With r²SCAN+rVV10, we obtain for a single Rh adatom on monolayer 1T-ZrS2 a distance to the nearest S atom (at its lowest site) of 2.31 Å, a height above the clean surface's outermost atom (at its lowest site) of 0.60 Å, a Bader charge (at its lowest site) of 0.09 e and a magnitude of its Hirshfeld spin moment (at its lowest site) of 0.69 μB.
With r²SCAN+rVV10, we obtain for Ti adatom on monolayer MoS2, biaxial tensile strain ε = 1.5%, single-adatom limit (remark: the adatom is metastable, as it's lower once it enters or rearranges the surface; functionals disagree on its spin) a distance to the nearest S atom (at its lowest site) of 2.33 Å, a height above the clean surface's outermost atom (at its lowest site) of 1.40 Å, a Bader charge (at its lowest site) of 1.24 e and a magnitude of its Hirshfeld spin moment (at its lowest site) of 2.00 μB.